{"compound": "uncharged aqueous species [NbOF(OH)2(H2O)2]", "system": "distorted octahedral structure, 2S + 1 = 1", "method": "B3LYP-D4/C-PCM with no outer waters", "internuclear distance of the Nb–F bond [Å]": 1.968, "Nb–O_oxo distance [Å]": 1.732, "shortest bond distance r(Nb–OH) [Å]": 1.938, "maximum Nb–OH bond distance [Å]": 1.956, "minimum Nb–O(H2O) bond distance [Å]": 2.290, "longest Nb–O(aqua) distance [Å]": 2.432}